DFT results

ωB97M-V//ωB97X-D3(BJ) predicts that VF⁺ formation from gaseous VOF⁺ by neutral loss of O (remark: not checked against measurements; unsure, as CCSD(T) disagrees) has a dissociation energy at 0 K of 4.73 eV.
ωB97M-V//ωB97X-D3(BJ) predicts that the SiF + I⁺ dissociation channel of isolated SiFI⁺ (remark: not checked against measurements) has a dissociation energy at 0 K of 3.93 eV.
ωB97M-V//ωB97X-D3(BJ) gives the gas-phase dissociation WH3⁻ → WH2 + H⁻ (remark: not checked against measurements) a dissociation energy at 0 K of 3.04 eV.
ωB97M-V//ωB97X-D3(BJ) predicts that anion fragmentation (TaCl₄(OAc)⁻ → TaCl₄ + OAc⁻, gas phase) (remark: not checked against measurements) has a dissociation energy at 0 K of 3.57 eV.
ωB97M-V//ωB97X-D3(BJ) gives the gas-phase dissociation CF3C≡CH⁻ → CF3⁻ + C2H (parent molecule: 3,3,3-trifluoropropyne) (remark: not checked against measurements; the ion is at best metastable) a dissociation energy at 0 K of 3.56 eV.
ωB97M-V//ωB97X-D3(BJ) gives the MoSCl₂ + Cl⁺ dissociation channel of isolated MoSCl₃⁺ (remark: not checked against measurements) a dissociation energy at 0 K of 7.89 eV.
ωB97M-V//ωB97X-D3(BJ) gives loss of NH₂⁺ from gaseous Nb(NH₂)₅⁺ to leave neutral Nb(NH₂)₄ (remark: not checked against measurements) a dissociation energy at 0 K of 6.27 eV.
ωB97M-V//ωB97X-D3(BJ) gives the gas-phase dissociation Mo(NtBu)(NH2)2⁺ → Mo(NtBu)(NH2) + NH2⁺ (remark: not checked against measurements) a dissociation energy at 0 K of 8.44 eV.
ωB97M-V//ωB97X-D3(BJ) predicts that the gas-phase dissociation Rh(allyl)2⁺ → Rh(allyl)⁺ + allyl (remark: not checked against measurements; unsure, as CCSD(T) disagrees) has a dissociation energy at 0 K of 3.05 eV.
ωB97M-V//ωB97X-D3(BJ) predicts that gas-phase Sb-atom loss from the Sb(SiH₃)⁺ cation to form SiH₃⁺ (remark: not checked against measurements) has a dissociation energy at 0 K of 2.04 eV.
ωB97M-V//ωB97X-D3(BJ) gives the ZrClBr₂ + Br⁺ dissociation channel of isolated ZrClBr₃⁺ (remark: not checked against measurements) a dissociation energy at 0 K of 5.37 eV.
ωB97M-V//ωB97X-D3(BJ) predicts that the gas-phase dissociation MoCp(CO)2(NO)⁺ → MoCp(CO)(NO) + CO⁺ (remark: not checked against measurements; the double hybrid and the other functionals disagree) has a dissociation energy at 0 K of 8.86 eV.
ωB97M-V//ωB97X-D3(BJ) gives WF₂⁺ formation from gaseous WF₂Cl⁺ by neutral loss of Cl (remark: not checked against measurements; a ground state's spin is unsure) a dissociation energy at 0 K of 4.16 eV.
ωB97M-V//ωB97X-D3(BJ) predicts that F⁻ formation from gas-phase SiFCl₂⁻ by neutral loss of SiCl₂ (remark: not checked against measurements) has a dissociation energy at 0 K of 4.05 eV.
ωB97M-V//ωB97X-D3(BJ) predicts that H⁻ formation from gas-phase P₂H₄⁻ by neutral loss of PH₂PH (parent molecule: diphosphane) (remark: not checked against measurements; the ion is at best metastable) has a dissociation energy at 0 K of 2.24 eV.
ωB97M-V//ωB97X-D3(BJ) gives the gas-phase dissociation TiF4(NHMe2)⁺ (in loosely held pieces) → TiF4 + HNMe2⁺ (remark: not checked against measurements) a dissociation energy at 0 K of 0.33 eV.